Calculated properties

decomposition of surface-bound SiFI2 to surface-bound SiI2 and F on Si-terminated ZrSi2(021) (c < a < b) / optB88-vdW//rev-vdW-DF2 (remark: the same calculation in rev-vdW-DF2 missed its lab check) / activation barrier relative to the adsorbed reactant: 0.76 eV
adsorbate-free Nb(110) surface, ordered monolayer of the thiol C18H38S (R-SH → RS* + ½ H2, R = octadecyl), 4.34 molecules/nm², 1 per cell / r²SCAN+rVV10 on rev-vdW-DF2 geometries (remark: not checked against measurements) / energy of reaction per attached molecule starting from the unfunctionalised substrate and the gas (negative if downhill): -4.42 eV / φ (uncoated substrate): 4.68 eV
α-Al2O3, nearest-neighbor Cu_i–Ca_Al pair, charge +1, spin 1/2, about C1 symmetry, nucleus: O with 4 Al at 1.93 to 2.10 Å and 1 Cu at 2.02 Å, 2.02 Å from the atom with the most spin / r²SCAN on HSE06 geometries (remark: in a test radical the isotropic part was over 25% off the all-electron value) / ¹⁷O hyperfine coupling (Axx + Ayy + Azz)/3: -13.5 MHz / axial component of the ¹⁷O hyperfine tensor, (A∥ − A_iso)/2: -7.43 MHz
amorphous indium gallium zinc oxide with an atomic ratio of In:Ga:Zn = 2:1:3, O atom (bonded to 2 In and 2 Zn; 3.80 Å from the defect) at an O vacancy (charge +2; the missing O was bonded to 2 In and 2 Zn; nearest metals Zn at 2.1 Å, In at 2.3 Å, In at 2.3 Å, Zn at 2.4 Å and Zn at 3.5 Å) / LAK on r²SCAN geometries (remark: such values missed their lab check; a learned potential made the glass) / ¹⁷O C_Q: -3.69 MHz
w-AlN, nearest-neighbor Li_Al–Ca_Al pair, charge -2, spin 1/2, about Cs symmetry, nucleus: N with 4 Al at 1.86 to 1.92 Å, 2.81 Å from the atom with the most spin, mean of 2 alike / r²SCAN on HSE06 geometries (remark: in a test radical the isotropic part was over 25% off the all-electron value) / ¹⁴N isotropic hyperfine coupling constant: 3.52 MHz / ¹⁴N anisotropic hyperfine constant b (A∥ = a + 2b): 2.03 MHz
perovskite BaZrO3 with 1 Zr vacancy and 2 O vacancies in 8 formula units, lowest arrangement found, stress-free, space group Pm, pseudocubic axes a ≤ b ≤ c, single domain at 0 K and fixed strain / r²SCAN+rVV10 with PBEsol's Born charges and ε∞ (remark: this method missed its lab check; the cell is polar, so this may be a frozen ferroelectric's response) / static relative permittivity εr (lowest principal value): 32.9 / principal static dielectric constant ε2 (ε1 ≤ ε2 ≤ ε3): 38.2 / ε_static (largest eigenvalue): 49.7
gaseous Ru(CO)(tBu-dad), name: carbonyl(1,4-di-tert-butyl-1,4-diazabutadiene)ruthenium / ωB97M-V//ωB97X-D3(BJ) / weight of Ru-centered 4d orbitals in the relaxed anion's excess-electron orbital: 67 % / weight of N-centered 2p orbitals in the relaxed anion's excess-electron orbital: 11 % / weight of Ru-centered 5s orbitals in the relaxed anion's excess-electron orbital: 9 % / weight of C-centered 2p orbitals in the relaxed anion's excess-electron orbital: 8 % / rms radius of the anion orbital holding the extra electron after geometry relaxation: 1.6 Å
cassiterite (SnO2), nearest-neighbor Al_Sn–Al_Sn pair, charge 0, spin 1, about C1 symmetry, nucleus: O with 1 Al at 2.11 Å and 2 Sn at 2.23 to 2.26 Å, 2.78 Å from the atom with the most spin / HSE06 / ¹⁷O A-tensor eigenvalue of smallest magnitude: 35.9 MHz / ¹⁷O HFC principal value Aii (second largest in magnitude): 39.0 MHz / ¹⁷O A-tensor eigenvalue of largest magnitude: -157 MHz / core spin-polarisation contribution to A_iso(¹⁷O): 57.2 MHz